| Compound | Symmetry | Case | Method | Remark | Result |
|---|---|---|---|---|---|
| amorphous organosilicate dielectric (SiCOH) averaging 0.67 methyl groups per silicon atom (simulated as Si27C18O45H54) | - | one NO molecule, most stable site in a single supercell, center 2.52 Å from the nearest unperturbed host atom, shortest guest–host distance d(N–O) = 2.68 Å | r2SCAN+rVV10 | not checked against measurements; the glass is a bond-switching model; the search can miss sites where the gas takes an electron or reacts; a structure isn't fully relaxed | gas insertion energy E_ins (w.r.t. the free gas, negative for binding) -0.28 eV; ZPE term in the dissolution energy 0.03 eV |
| extra Ca atom in fluorosilicate glass (SiOF) with 7% F | - | q = 0, average of the lowest-energy sites of the cells | r²SCAN | not checked against measurements; the glass is a bond-switching model | solution energy with respect to elemental bulk Ca -0.50 eV; incorporation energy relative to an isolated Ca atom -2.60 eV |
| Ti interstitial in a-TiN | - | seeded in the largest open-volume sites and relaxed, site-averaged | PBEsol on r2SCAN geometries | not checked against measurements; a learned potential made the glass | solution energy with respect to elemental bulk Ti -1.30 eV |
| non-crystalline SiO2 of normal mass density from a bond-switching simulation | - | one H2 molecule, most stable site in a single supercell, center 3.09 Å from the nearest unperturbed host atom, shortest guest–host distance d(H–O) = 2.74 Å | rev-vdW-DF2 on r2SCAN+rVV10 geometries | not checked against measurements; the glass is a bond-switching model | gas insertion energy E_ins (w.r.t. the free gas, negative for binding) -0.15 eV |
| H-free amorphous silicon oxycarbide with 9 at.% C (Si42C10O64 model) | - | one HCl molecule, most stable site in a single supercell, center 3.16 Å from the nearest unperturbed host atom, shortest guest–host distance d(H–O) = 1.96 Å | r2SCAN+rVV10 | not checked against measurements; the glass is a bond-switching model; for the intact gas, which may also react with the glass | gas insertion energy E_ins (w.r.t. the free gas, negative for binding) -0.44 eV; ZPE term in the dissolution energy 0.05 eV |
| single Zn interstitial in amorphous SiOₓ, x = 1.75 | - | charge state +2, EF at midgap, averaged over the lowest-energy site of each cell | r²SCAN | not checked against measurements; the glass is a bond-switching model | solution energy with respect to elemental bulk Zn 4.17 eV; incorporation energy relative to an isolated Zn atom 2.70 eV |
| ScAl3 | Pm-3m | La_Sc center | optB86b-vdW on r2SCAN geometries | not checked against measurements | heat of solution of lanthanum (references: bulk La and bulk Sc) 1.19 eV |
| extra K atom in borosilicate glass with four B to 15 Si | - | charge state +1, EF at midgap, averaged over the lowest-energy site of each cell | DD-PBE0 on r2SCAN geometries | not checked against measurements; the glass is a bond-switching model | incorporation energy relative to an isolated K atom -3.79 eV |
| Ni | Fm-3m | N_i center, ferromagnetic phase, N at its ground-state site, 6 Ni in its first shell, N2 gas as the nitrogen source | PBEsol on rescaled RPBE geometries | the same calculation in RPBE missed its lab check on heats of solution | solution energy E_sol excluding zero-point energy 0.43 eV; ZPE-corrected solution energy (ZPE from RPBE) 0.46 eV |
| TiN | Fm-3m | Al_Ti center | r²SCAN | not checked against measurements | heat of solution of aluminum (references: bulk Al and bulk Ti) 1.64 eV |
| Ir | Fm-3m | P_i center, energetically preferred site, P with 6 neighboring Ir, referenced to P2 gas | RPBE on rescaled r2SCAN geometries | not checked against measurements; the small cell strains the interstitial, raising its energy | solution energy E_sol excluding zero-point energy 2.36 eV; ZPE-corrected solution energy (ZPE from r2SCAN) 2.43 eV |
| W2C | P-31m | Ni_C center, lowest-energy inequivalent site | r²SCAN | not checked against measurements | E_sol(Ni), μ_Ni = E_bulk(Ni), μC = E(diamond) 3.52 eV |
| AlTi2N | P6_3/mmc | H_i center, lowest-energy site, H referenced to gas-phase H2 | PBEsol on rescaled r2SCAN geometries | not checked against measurements | solution energy E_sol excluding zero-point energy -0.09 eV; ZPE-corrected solution energy (ZPE from r2SCAN) -0.05 eV |
| extra Ga atom in phosphosilicate glass with one P to eight Si | - | q = 0, average of the lowest-energy sites of the cells | DD-PBE0 on r2SCAN geometries | not checked against measurements; the glass is a bond-switching model | incorporation energy relative to an isolated Ga atom -0.20 eV |
| Ti | P6_3/mmc | Si_i center | r²SCAN | not checked against measurements | Si defect formation energy (reference: elemental bulk Si) 0.83 eV |
| interstitial Al in OH-containing a-SiO2 at one OH group per six Si | - | charge state +2, EF at midgap, averaged over the lowest-energy site of each cell | PBEsol on r2SCAN geometries | not checked against measurements; the glass is a bond-switching model | solution energy with respect to elemental bulk Al 2.08 eV; incorporation energy relative to an isolated Al atom -1.73 eV |
| Cu | Fm-3m | F trapped at a vacancy, F next to 12 Cu, including the vacancy's formation, F taken from HF with release of H2 | PBEsol on rescaled r2SCAN geometries | not checked against measurements; it has a very soft mode at the vacancy, so its vibrations are rough | ZPE-corrected solution energy (ZPE from r2SCAN) 2.34 eV |
| hydrogenated amorphous silicon carbonitride (a-SiCN:H, 21 at.% H, Si46N32C26H28 cell) | - | one Cl2 molecule, most stable site in a single supercell, center 1.98 Å from the nearest unperturbed host atom, shortest guest–host distance d(Cl–H) = 2.28 Å | PBE0-D3(BJ) on r2SCAN+rVV10 geometries | not checked against measurements; the glass is a bond-switching model; for the intact gas, which may also react with the glass | gas insertion energy E_ins (w.r.t. the free gas, negative for binding) -0.43 eV |
| Be interstitial in a-TaN | - | seeded in the largest open-volume sites and relaxed, site-averaged | r²SCAN | not checked against measurements; a learned potential made the glass | solution energy with respect to elemental bulk Be -0.37 eV |
| CoSi2 | Fm-3m | interstitial W | optB86b-vdW on r2SCAN geometries | not checked against measurements | W defect formation energy (reference: elemental bulk W) 0.86 eV |
| an extra Cu atom in hydrogenated amorphous silicon carbonitride (SiCN:H) with 39% H | - | charge +2, Fermi level at mid-gap, mean over cells' lowest sites | r²SCAN | not checked against measurements; the glass is a bond-switching model; an electronic state is unsure; the glass settled further in some cells | solution energy with respect to elemental bulk Cu 4.62 eV; incorporation energy relative to an isolated Cu atom 0.72 eV |
| RhSi | Pnma | O trapped at a vacancy of Si, O next to 2 Si and 1 Rh, including the vacancy's formation, O taken from H2O with release of H2, removed Si referred to the pure element | r2SCAN+rVV10 on rescaled r2SCAN geometries | not checked against measurements | solution energy E_sol excluding zero-point energy 4.05 eV; ZPE-corrected solution energy (ZPE from r2SCAN) 3.81 eV |
| NiAl | Pm-3m | Sn on Al's site | PBEsol on r2SCAN geometries | not checked against measurements | heat of solution of tin (references: bulk Sn and bulk Al) 1.47 eV |
| amorphous SiO2 with one OH group to six Si (modelled as Si36O75H6) | - | one CO molecule, at one cell's lowest site, centred 3.27 Å from the nearest atom of the undisturbed glass, closest contact C to O 3.13 Å | rev-vdW-DF2 on r2SCAN+rVV10 geometries | not checked against measurements; the glass is a bond-switching model | gas insertion energy E_ins (w.r.t. the free gas, negative for binding) -0.32 eV |
| ZrC | Fm-3m | Ru_C center | r²SCAN | not checked against measurements | E_sol(Ru), μ_Ru = E_bulk(Ru), μC = E(diamond) 6.35 eV |
| Al interstitial in a-Si2N2O | - | charge state +3, EF at midgap, averaged over the lowest-energy site of each cell | r2SCAN+rVV10 on r2SCAN geometries | not checked against measurements; a learned potential made the glass; the guest binds to a flaw of the glass in some cells | solution energy with respect to elemental bulk Al 2.42 eV; incorporation energy relative to an isolated Al atom -1.32 eV |
| Al2Cu | I4/mcm | Au_Cu center | optB86b-vdW on r2SCAN geometries | not checked against measurements | heat of solution of gold (references: bulk Au and bulk Cu) -0.14 eV |
| MoSi2 | I4/mmm | Zn on Si's site | PBEsol on r2SCAN geometries | not checked against measurements; may not be converged with the cell's size | heat of solution of zinc (references: bulk Zn and bulk Si) 1.08 eV |
| WC | P-6m2 | Ni on C's site | r²SCAN | not checked against measurements | E_sol(Ni), μ_Ni = E_bulk(Ni), μC = E(diamond) 5.68 eV |
| added Sb atom in organosilicate glass (SiCOH), methyl-to-silicon ratio 2:3 | - | charge state +2, EF at midgap, averaged over the lowest-energy site of each cell | PBEsol on r2SCAN geometries | not checked against measurements; the glass is a bond-switching model | solution energy with respect to elemental bulk Sb 5.48 eV; incorporation energy relative to an isolated Sb atom 2.38 eV |
| K interstitial in a-Si3N4 | - | charge state +1, EF at midgap, averaged over the lowest-energy site of each cell | HSE06 on r2SCAN geometries | not checked against measurements; a learned potential made the glass; the guest binds to a flaw of the glass in some cells; the glass settled further in some cells | incorporation energy relative to an isolated K atom -1.39 eV |
| an extra Rb atom in organosilicate glass (SiCOH) with CH2 as a quarter of its bridges | - | charge +1, Fermi level at mid-gap, mean over cells' lowest sites | r²SCAN | not checked against measurements; the glass is a bond-switching model | solution energy with respect to elemental bulk Rb -1.64 eV; incorporation energy relative to an isolated Rb atom -2.38 eV |